Computed values

1. orthorhombic Ca₂CdPBi in Cmc2₁, -2.25% uniaxial strain along [100]: SevenNet-l3i5 (machine-learned potential) (remark: doubtful: it relaxed to a cell whose proportions differ from the given one's by over 8%) energy relative to the unstrained cell 1.894 meV/atom, uniaxial stress, positive in tension -0.982 GPa
2. orthorhombic HfSnO₄ in Pmn2₁, +3% uniaxial strain along [001]: PET-OMAD-S (machine-learned potential) energy relative to the unstrained cell 4.192 meV/atom, uniaxial stress, positive in tension 3.959 GPa
3. Ni5CuGa4 in P4/mmm, -0.8% biaxial strain in the (001) plane: DFT (PBEsol) (remark: doubtful) energy relative to the unstrained cell 0.085 meV/atom
4. AgCuHgSnTe4 in I-4, +3% uniaxial strain along [100]: r2SCAN meta-GGA energy relative to the unstrained cell 2.543 meV/atom, uniaxial stress, positive in tension 0.902 GPa
5. monoclinic Ga₂B₃N₅ in Cm, +1.5% biaxial strain in the (010) plane: PET-MAD-S 1.6 (machine-learned potential) energy relative to the unstrained cell 7.552 meV/atom, mean in-plane stress, positive in tension 10.19 GPa
6. Bi6S2Te7 in C2/m, -4.5% biaxial strain in the (100) plane, other dimensions held: GFN1-xTB (tight binding) energy relative to the unstrained cell 73.57 meV/atom, mean in-plane stress, positive in tension -10.25 GPa
7. dimorphite (As₄S₃), +0.5% biaxial strain in the (001) plane: SevenNet-0+D3(BJ) (machine-learned potential) (remark: doubtful: it relaxed to a cell whose proportions differ from the given one's by over 8%) energy relative to the unstrained cell 0.061 meV/atom, mean in-plane stress, positive in tension 0.075 GPa
8. monoclinic Sn₆S₂PoTe₃ in C2/m, +0.75% uniaxial strain along [010]: DFT (PBEsol) energy relative to the unstrained cell 0.203 meV/atom, uniaxial stress, positive in tension 0.308 GPa
9. trigonal ordered In₀.₁₂₅Ga₀.₈₇₅Te₀.₃₇₅Se₀.₆₂₅ in P3m1, +3% biaxial strain in the (0001) plane: rev-vdW-DF2 energy relative to the unstrained cell 11.66 meV/atom, mean in-plane stress, positive in tension 2.254 GPa
10. rhombohedral MnCo₄Te₆ in R3̄, -3% biaxial strain in the (0001) plane: HSE06 hybrid DFT (remark: not the ground state; doubtful) energy relative to the unstrained cell 8.425 meV/atom, mean in-plane stress, positive in tension -1.581 GPa
11. cubic MnAl in Pm3̄m, -0.5% biaxial strain in the (110) plane: SevenNet-l3i5 (machine-learned potential) energy relative to the unstrained cell 0.457 meV/atom, mean in-plane stress, positive in tension -1.165 GPa
12. Ga7AlAs2Sb6 in Pm, +2.4% biaxial strain in the (001) plane: PET-OMAD-S+D3(BJ) (machine-learned potential) energy relative to the unstrained cell 6.887 meV/atom, mean in-plane stress, positive in tension 1.702 GPa
13. orthorhombic GaIn₅As₃Sb₃ in Pmm2, +3.6% uniaxial strain along [100]: DFT (PBEsol) energy relative to the unstrained cell 7.264 meV/atom, uniaxial stress, positive in tension 2.098 GPa
14. tetragonal USbBi in P4/nmm, +2.4% biaxial strain in the (100) plane: SevenNet-0 (machine-learned potential) energy relative to the unstrained cell 4.076 meV/atom, mean in-plane stress, positive in tension 1.017 GPa
15. hexagonal LiYbCd in P6̄m2, -4.5% uniaxial strain along [11-20]: DFT (PBEsol) (remark: doubtful) energy relative to the unstrained cell 6.143 meV/atom
16. tetragonal LaAu₆Si₂ in P4/mmm, +1.6% biaxial strain in the (001) plane: HSE06 hybrid DFT (remark: doubtful) energy relative to the unstrained cell 1.403 meV/atom
17. hexagonal Hf₂S in P6₃/mmc, +0.75% shear strain between [0001] and [11-20]: PET-OMat-S (machine-learned potential) energy relative to the unstrained cell 0.358 meV/atom, shear stress 0.726 GPa
18. rhombohedral Ag₃NO₃Se in R3c, +1.5% uniaxial strain along [1-100]: r2SCAN meta-GGA energy relative to the unstrained cell 0.236 meV/atom, uniaxial stress, positive in tension 0.412 GPa
19. tetragonal ordered CaMgSi₀.₇₅Ge₀.₂₅ in I4mm, +1% biaxial strain in the (001) plane: r2SCAN meta-GGA energy relative to the unstrained cell 1.375 meV/atom, mean in-plane stress, positive in tension 0.977 GPa
20. orthorhombic Nb₂MoIr₃Co₆ in Pmmm, +1.2% biaxial strain in the (001) plane: r2SCAN meta-GGA (remark: doubtful) energy relative to the unstrained cell 4.539 meV/atom, mean in-plane stress, positive in tension 4.638 GPa
21. K2PbCl4 in C2/m, +0.8% biaxial strain in the (001) plane: DFT (PBEsol) energy relative to the unstrained cell 0.070 meV/atom, mean in-plane stress, positive in tension 0.209 GPa
22. rhombohedral Mn₂Ni₃ in R3̄m, -3.6% biaxial strain in the (10-10) plane, other dimensions held: PET-OMat-S (machine-learned potential) energy relative to the unstrained cell 47.66 meV/atom, mean in-plane stress, positive in tension -22.52 GPa
23. antifluorite Mg₂C, -1% uniaxial strain along [111]: vdW-DF-cx energy relative to the unstrained cell 0.780 meV/atom, uniaxial stress, positive in tension -1.205 GPa
24. rhombohedral Y₄PdAu₂Zn in R3̄m, -1% uniaxial strain along [11-20]: PET-OMat-S (machine-learned potential) energy relative to the unstrained cell 0.538 meV/atom, uniaxial stress, positive in tension -0.752 GPa